Calculated properties

Cd₃O₄Zn [Pm, monoclinic], applied [001]–[010] shear of +3.6%
functional: r2SCAN meta-GGA
remark: without LO-TO splitting
maximum zone-center phonon frequency (no LO-TO splitting): 510 cm-1